{"formula": "Cu2MnHfS4", "sg": "Pc, No. 7", "xc": "r2SCAN+rVV10", "largest atom-resolved magnetic moment [μB]": 4.17, "saturation magnetization [T]": 0.00, "E(lowest non-FM order) − E(FM) [meV per magnetic atom]": -42.4}
{"formula": "LiFe2Ga4", "sg": "I4/mmm, No. 139", "xc": "r²SCAN", "magnetic moment per atom [Bohr magnetons per atom]": 0.00}
{"formula": "Cu2NiO3", "sg": "Pmmn, No. 59", "xc": "r2SCAN+U", "net moment per magnetic atom from an unconstrained noncollinear calculation [μB]": 0.00}
{"formula": "MgMnFeS3", "sg": "Cc, No. 9", "xc": "r2SCAN+rVV10", "average volume per atom [Å3/atom]": 20.9}